With DFT-PBEsol, we obtain for TaPdGe (space group P-6m2) a C33 of 314.8 GPa, a C44 of 77.76 GPa, an isotropically averaged Drude plasma energy of 4.175 eV, a Drude ħω_p (ab-plane component) of 4.084 eV, a c-axis unscreened plasma energy of 4.352 eV and a directionally averaged resistivity–mean free path product of 11.66 10⁻¹⁶ Ω m².

Calculations on KNaHfF6 (space group P312) with DFT-PBEsol yield a C33 of 21.71 GPa, a C44 of 11.65 GPa, a VRH Poisson's ratio of 0.291, a polycrystalline longitudinal elastic wave velocity vl of 3.090 km s⁻¹, a polycrystalline transverse sound velocity of 1.677 km s⁻¹ and a Debye temperature ΘD from the average sound velocity of 213.7 K.

With hybrid DFT (HSE06), we obtain for YTi2Fe3 (space group P4/mmm) a C33 of 336.8 GPa, a C44 of 87.42 GPa, a VRH Poisson's ratio of 0.234, a polycrystalline longitudinal elastic wave velocity vl of 6.606 km s⁻¹, a polycrystalline transverse sound velocity of 3.893 km s⁻¹ and a Debye temperature ΘD from the average sound velocity of 529.4 K.

With hybrid DFT (HSE06), we obtain for La4SnSe3 (space group I4/mmm) a C33 of 162.0 GPa, a C44 of 22.32 GPa, a VRH Poisson's ratio of 0.262, a polycrystalline longitudinal elastic wave velocity vl of 4.254 km s⁻¹, a polycrystalline transverse sound velocity of 2.415 km s⁻¹ and a Debye temperature ΘD from the average sound velocity of 257.0 K.

Calculations on InB3N4 (space group P-4m2) with DFT-PBEsol yield a C33 of 595.8 GPa, a C44 of 166.1 GPa, a VRH Poisson's ratio of 0.233, a polycrystalline longitudinal elastic wave velocity vl of 9.979 km s⁻¹, a polycrystalline transverse sound velocity of 5.885 km s⁻¹ and a Debye temperature ΘD from the average sound velocity of 982.3 K.

With hybrid DFT (HSE06), we obtain for SrMgPtGe2 (space group I-4m2) a C33 of 158.4 GPa, a C44 of 56.66 GPa, a VRH Poisson's ratio of 0.244, a polycrystalline longitudinal elastic wave velocity vl of 4.417 km s⁻¹, a polycrystalline transverse sound velocity of 2.568 km s⁻¹ and a Debye temperature ΘD from the average sound velocity of 310.2 K.

With hybrid DFT (HSE06), we obtain for Co2NbSi2 (space group I4/mmm) a C33 of 413.9 GPa, a C44 of 118.4 GPa, a VRH Poisson's ratio of 0.262, a polycrystalline longitudinal elastic wave velocity vl of 7.550 km s⁻¹, a polycrystalline transverse sound velocity of 4.290 km s⁻¹ and a Debye temperature ΘD from the average sound velocity of 613.7 K.

With DFT-PBEsol, we obtain for NbPt2Al3 (space group P4/mmm) a C33 of 232.8 GPa, a C44 of 92.34 GPa, an isotropically averaged Drude plasma energy of 4.075 eV, a Drude ħω_p (ab-plane component) of 3.970 eV, a c-axis unscreened plasma energy of 4.277 eV and a directionally averaged resistivity–mean free path product of 15.70 10⁻¹⁶ Ω m².

With DFT-PBEsol, we obtain for Pt5Mg (space group P4/mmm) a C33 of 304.5 GPa, a C44 of 85.14 GPa, a VRH Poisson's ratio of 0.353, a polycrystalline longitudinal elastic wave velocity vl of 4.209 km s⁻¹, a polycrystalline transverse sound velocity of 2.007 km s⁻¹ and a Debye temperature ΘD from the average sound velocity of 271.9 K.

With DFT-PBEsol, we obtain for SrNi2Si2 (space group I4/mmm) a C33 of 109.7 GPa, a C44 of 65.70 GPa, a VRH Poisson's ratio of 0.249, a polycrystalline longitudinal elastic wave velocity vl of 5.507 km s⁻¹, a polycrystalline transverse sound velocity of 3.183 km s⁻¹ and a Debye temperature ΘD from the average sound velocity of 416.3 K.

Calculations on ReIn (space group P6/mmm) with hybrid DFT (HSE06) yield a C33 of 295.6 GPa, a C44 of 50.67 GPa, a VRH Poisson's ratio of 0.296, a polycrystalline longitudinal elastic wave velocity vl of 4.762 km s⁻¹, a polycrystalline transverse sound velocity of 2.564 km s⁻¹ and a Debye temperature ΘD from the average sound velocity of 312.6 K.

With DFT-PBEsol, we obtain for Ag2InGaO4 (space group P-6m2) a C33 of 376.8 GPa, a C44 of 12.94 GPa and a VRH Poisson's ratio of 0.377.

With hybrid DFT (HSE06), we obtain for TaWN (space group P4/nmm) a C33 of 609.2 GPa, a C44 of 168.7 GPa, a VRH Poisson's ratio of 0.256, a polycrystalline longitudinal elastic wave velocity vl of 6.062 km s⁻¹, a polycrystalline transverse sound velocity of 3.474 km s⁻¹ and a Debye temperature ΘD from the average sound velocity of 497.6 K.

Calculations on MoCrN (space group P4/nmm) with DFT-PBEsol yield a C33 of 566.4 GPa, a C44 of 101.9 GPa, a VRH Poisson's ratio of 0.299, a polycrystalline longitudinal elastic wave velocity vl of 7.802 km s⁻¹, a polycrystalline transverse sound velocity of 4.179 km s⁻¹ and a Debye temperature ΘD from the average sound velocity of 636.9 K.

With DFT-PBEsol, we obtain for Ca2RhCuN (space group P4/mmm) a C33 of 359.4 GPa, a C44 of 31.40 GPa, an isotropically averaged Drude plasma energy of 4.611 eV, a Drude ħω_p (ab-plane component) of 2.793 eV, a c-axis unscreened plasma energy of 6.942 eV and a directionally averaged resistivity–mean free path product of 14.80 10⁻¹⁶ Ω m².

Calculations on ZrTiAg (space group P4/nmm) with DFT-PBEsol yield a C33 of 153.9 GPa, a C44 of 62.94 GPa, an isotropically averaged Drude plasma energy of 3.954 eV, a Drude ħω_p (ab-plane component) of 4.115 eV, a c-axis unscreened plasma energy of 3.611 eV and a directionally averaged resistivity–mean free path product of 12.98 10⁻¹⁶ Ω m².

With DFT-PBEsol, we obtain for Ti2HfMo2 (space group R-3m) a C33 of 260.0 GPa, a C44 of 61.94 GPa, an isotropically averaged Drude plasma energy of 4.071 eV, a Drude ħω_p (ab-plane component) of 3.500 eV, a c-axis unscreened plasma energy of 5.020 eV and a directionally averaged resistivity–mean free path product of 9.559 10⁻¹⁶ Ω m².

Calculations on AuGa4AlSb6 (space group P3m1) with DFT-PBEsol yield a C33 of 89.50 GPa, a C44 of 14.51 GPa, a VRH Poisson's ratio of 0.349, a polycrystalline longitudinal elastic wave velocity vl of 3.627 km s⁻¹, a polycrystalline transverse sound velocity of 1.746 km s⁻¹ and a Debye temperature ΘD from the average sound velocity of 191.1 K.

With DFT (LDA), we obtain for PbGe3 (space group R3m) a C33 of 113.0 GPa, a C44 of 31.81 GPa, a VRH Poisson's ratio of 0.246, a polycrystalline longitudinal elastic wave velocity vl of 3.855 km s⁻¹, a polycrystalline transverse sound velocity of 2.237 km s⁻¹ and a Debye temperature ΘD from the average sound velocity of 251.1 K.

Calculations on KBiSSe (space group R3m) with DFT-PBEsol yield a C33 of 58.85 GPa, a C44 of 24.88 GPa, a VRH Poisson's ratio of 0.257, a polycrystalline longitudinal elastic wave velocity vl of 3.594 km s⁻¹, a polycrystalline transverse sound velocity of 2.055 km s⁻¹ and a Debye temperature ΘD from the average sound velocity of 223.5 K.

Calculations on LaCu2Al (space group P63/mmc) with DFT-PBEsol yield a C33 of 86.77 GPa, a C44 of 10.71 GPa, a VRH Poisson's ratio of 0.364, a polycrystalline longitudinal elastic wave velocity vl of 4.155 km s⁻¹, a polycrystalline transverse sound velocity of 1.924 km s⁻¹ and a Debye temperature ΘD from the average sound velocity of 241.0 K.

With hybrid DFT (HSE06), we obtain for HfVAl6 (space group P4/mmm) a C33 of 253.0 GPa, a C44 of 107.7 GPa, a VRH Poisson's ratio of 0.167, a polycrystalline longitudinal elastic wave velocity vl of 7.080 km s⁻¹, a polycrystalline transverse sound velocity of 4.476 km s⁻¹ and a Debye temperature ΘD from the average sound velocity of 584.6 K.

With DFT (LDA), we obtain for NaGeAs (space group R3m) a C33 of 56.73 GPa, a C44 of 15.71 GPa, a VRH Poisson's ratio of 0.247, a polycrystalline longitudinal elastic wave velocity vl of 4.167 km s⁻¹, a polycrystalline transverse sound velocity of 2.415 km s⁻¹ and a Debye temperature ΘD from the average sound velocity of 281.6 K.

With DFT-PBEsol, we obtain for NaLi2P (space group R3m) a C33 of 39.88 GPa, a C44 of 8.47 GPa, a VRH Poisson's ratio of 0.205, a polycrystalline longitudinal elastic wave velocity vl of 5.909 km s⁻¹, a polycrystalline transverse sound velocity of 3.598 km s⁻¹ and a Debye temperature ΘD from the average sound velocity of 442.3 K.

With DFT-PBEsol, we obtain for Mo7Rh (space group P4/mmm) a C33 of 418.4 GPa, a C44 of 104.4 GPa, a VRH Poisson's ratio of 0.331, a polycrystalline longitudinal elastic wave velocity vl of 6.269 km s⁻¹, a polycrystalline transverse sound velocity of 3.149 km s⁻¹ and a Debye temperature ΘD from the average sound velocity of 424.8 K.

Calculations on TlInBr3 (space group R3) with DFT-PBEsol yield a C33 of 16.44 GPa, a C44 of 8.14 GPa, a frequency of the highest optical mode at Γ in the computed cell of 154.7 cm⁻¹, a VRH Poisson's ratio of 0.384, a polycrystalline longitudinal elastic wave velocity vl of 2.090 km s⁻¹ and a polycrystalline transverse sound velocity of 0.907 km s⁻¹.

Calculations on SnGe2Si2 (space group R3m) with DFT-PBEsol yield a C33 of 145.5 GPa, a C44 of 40.46 GPa, a VRH Poisson's ratio of 0.233, a Vickers hardness predicted by an empirical model of 6.683 GPa, a polycrystalline longitudinal elastic wave velocity vl of 5.338 km s⁻¹ and a polycrystalline transverse sound velocity of 3.150 km s⁻¹.

Calculations on Sc3Au2Zn (space group P4/mmm) with hybrid DFT (HSE06) yield a C33 of 127.9 GPa, a C44 of 63.31 GPa, a VRH Poisson's ratio of 0.293, a polycrystalline longitudinal elastic wave velocity vl of 4.348 km s⁻¹, a polycrystalline transverse sound velocity of 2.351 km s⁻¹ and a Debye temperature ΘD from the average sound velocity of 291.3 K.

With DFT-PBEsol, we obtain for HfV5C3N3 (space group P3m1) a C33 of 609.5 GPa, a C44 of 114.6 GPa, a VRH Poisson's ratio of 0.281, a polycrystalline longitudinal elastic wave velocity vl of 8.155 km s⁻¹, a polycrystalline transverse sound velocity of 4.499 km s⁻¹ and a Debye temperature ΘD from the average sound velocity of 714.9 K.

Calculations on TaNbN (space group P4/nmm) with DFT (r2SCAN) yield a C33 of 403.7 GPa, a C44 of 93.66 GPa, a VRH Poisson's ratio of 0.314, a polycrystalline longitudinal elastic wave velocity vl of 5.892 km s⁻¹, a polycrystalline transverse sound velocity of 3.071 km s⁻¹ and a Debye temperature ΘD from the average sound velocity of 433.8 K.

Calculations on K2LaTlI6 (space group R3) with DFT-PBEsol yield a C33 of 11.45 GPa, a C44 of 4.21 GPa, a VRH Poisson's ratio of 0.386, a polycrystalline longitudinal elastic wave velocity vl of 1.935 km s⁻¹, a polycrystalline transverse sound velocity of 0.835 km s⁻¹ and a Debye temperature ΘD from the average sound velocity of 77.69 K.

With hybrid DFT (HSE06), we obtain for TiNb3C2P2 (space group P3m1) a C33 of 433.4 GPa, a C44 of 215.2 GPa, a VRH Poisson's ratio of 0.222, a polycrystalline longitudinal elastic wave velocity vl of 8.356 km s⁻¹, a polycrystalline transverse sound velocity of 4.996 km s⁻¹ and a Debye temperature ΘD from the average sound velocity of 698.1 K.